First-principles data

Crystal	System	Functional	Remark	Outward kinetic energy left to the AlCl3 once it has escaped (estimated after a recoil of 6.75 eV) [eV]	Outward kinetic energy left to the AlCl3 once it has escaped (estimated after a recoil of 8.378 eV) [eV]
clean Al(111) + 4.8 Cl/nm²	recoil ejection of AlCl from the surface, kick along the outward normal to the group fragment of 1 Al and 1 Cl as a whole, which has 3 Al-Cl bonds to the surface and whose Al lies 2.08 Å below the highest atom, 0.83 nm² cell at 0 K	r2SCAN molecular dynamics	not checked against measurements	0.13	0.14